First-principles data

We ran rev-vdW-DF2 on an adlayer of NH on the Si-terminated (10-12) surface of NbSi₂ (1.53 nm² surface supercell) and found that its eΦ at an adsorbate coverage of 0.7 per nm² is 4.81 eV and its layer-averaged Bader charge of the adsorbates at a surface density of 0.7 nm⁻² is -1.26 e.

We ran r2SCAN+rVV10 on an isolated Ni adatom on free-standing graphene containing a Stone-Wales defect (adatom at its adsorption site, supercell with 72 sheet atoms) and found that its work function on the adatom side of the sheet is 3.87 eV.

When an isolated [100] wire in vacuum, 0.56 nm in diameter, of NiAl (space group Pm-3m, no. 221) (6 atoms/cell, cell formula Al₃Ni₃) is calculated with PBEsol on rescaled r2SCAN geometries (remark: this method missed its lab check on elements' work functions), the Φ is 4.42 eV.

When bare TiN(100) following fluorine adsorption, 8.4 × 10¹⁴ cm⁻² F added (surface unit cell of 0.71 nm²) is calculated with RPBE//r2SCAN+rVV10, the surface work function is 6.32 eV and the work-function difference, modified minus unmodified surface is 3.69 eV.

We ran r2SCAN+rVV10 on Ir on W(110) in pseudomorphic registry (overlayer coverage Θ = 1 monolayer) and found that its surface work function is 4.64 eV, its d_min(first layer–W_sub) is 2.62 Å, its mean Bader charge per first-layer atom is -0.50 e, its absolute Hirshfeld spin moment per atom of the top layer is 0.00 Bohr magnetons and its top-layer d-band centroid relative to the Fermi energy is -2.15 eV.

When H adatom layer on the (111) face of rhodium (1.01 nm² surface supercell) is calculated with rev-vdW-DF2, the eΦ at an adsorbate coverage of 23.8 per nm² is 5.39 eV and the layer-averaged Bader charge of the adsorbates at a surface density of 23.8 nm⁻² is -0.12 e.

When SiH on CoSi₂(110) with mixed Co/Si termination (1.21 nm² surface supercell) is calculated with rev-vdW-DF2, the eΦ at an adsorbate coverage of 0.8 per nm² is 4.95 eV, the layer-averaged Bader charge of the adsorbates at a surface density of 0.8 nm⁻² is 0.11 e, the eΦ at an adsorbate coverage of 2.5 per nm² is 4.86 eV, the layer-averaged Bader charge of the adsorbates at a surface density of 2.5 nm⁻² is 0.10 e, the eΦ at an adsorbate coverage of 4.9 per nm² is 4.74 eV and the layer-averaged Bader charge of the adsorbates at a surface density of 4.9 nm⁻² is 0.07 e.

We ran rev-vdW-DF2 on Mo(110) slab with a NO adsorbate layer (1.12 nm² surface supercell) (remark: lies above a mixture of thinner and denser layers in rev-vdW-DF2) and found that its eΦ at an adsorbate coverage of 16.0 per nm² is 6.75 eV and its layer-averaged Bader charge of the adsorbates at a surface density of 16.0 nm⁻² is -0.52 e.

We ran r2SCAN+rVV10 on Al on Pd(110) in pseudomorphic registry (3 ML film) (remark: the program warned about an electronic state; the slab's magnetism may be an artefact) and found that its surface work function is 4.31 eV, its d_min(first layer–Pd_sub) is 2.49 Å, its mean Bader charge per first-layer atom is 1.60 e and its absolute Hirshfeld spin moment per atom of the top layer is 0.00 Bohr magnetons.

We ran PBEsol on rescaled r2SCAN geometries on a freestanding 1.17 nm (001) film of WSi₂ (space group I4/mmm, no. 139) (atomic layers: 9, termination: Si on W (both surfaces), as-cut outer layer spacing: 1.29 Å) (remark: this method missed its lab check on elements' work functions) and found that its Φ is 4.50 eV.

We ran rev-vdW-DF2 on Al adatom layer on the (10-11) face of ruthenium (0.93 nm² surface supercell) and found that its eΦ at an adsorbate coverage of 1.1 per nm² is 4.91 eV, its layer-averaged Bader charge of the adsorbates at a surface density of 1.1 nm⁻² is 1.17 e, its eΦ at an adsorbate coverage of 4.3 per nm² is 4.41 eV, its layer-averaged Bader charge of the adsorbates at a surface density of 4.3 nm⁻² is 1.12 e, its eΦ at an adsorbate coverage of 7.6 per nm² is 4.26 eV and its layer-averaged Bader charge of the adsorbates at a surface density of 7.6 nm⁻² is 1.05 e.

We ran rev-vdW-DF2 on an adlayer of acac on Al/Rh-terminated RhAl(110) (1.01 nm² cell, acac: acetylacetonate) (remark: the surface itself rearranges) and found that its eΦ at an adsorbate coverage of 4.9 per nm² is 3.63 eV and its layer-averaged Bader charge of the adsorbates at a surface density of 4.9 nm⁻² is -0.90 e.

When a free-standing 1.21 nm diameter [100] nanowire of CoSi (space group P213) (48 atoms per repeat, as Co24Si24) is calculated with DFT-r2SCAN (remark: this method missed its lab check on elements' work functions; magnetic here, unlike the bulk, perhaps spuriously), the Φ is 4.65 eV.

We ran r2SCAN+rVV10 on initially bare Ir(111), after adsorbing 23.6 H per nm² (0.76 nm² cell) (remark: this method missed its lab check on level shifts) and found that its surface work function is 4.78 eV and its work-function difference, modified minus unmodified surface is -0.87 eV.

We ran rev-vdW-DF2 on layer of I adatoms on the Si-terminated (10-12) surface of TaSi₂ (1.53 nm² surface supercell) (remark: the surface itself rearranges) and found that its eΦ at an adsorbate coverage of 7.9 per nm² is 4.93 eV and its layer-averaged Bader charge of the adsorbates at a surface density of 7.9 nm⁻² is -0.37 e.

We ran PBEsol on rescaled r2SCAN geometries on a free-standing 1.16 nm diameter [10-10] nanowire of Os (space group P63/mmc) (36 atoms per repeat) (remark: this method missed its lab check on elements' work functions) and found that its Φ is 4.87 eV.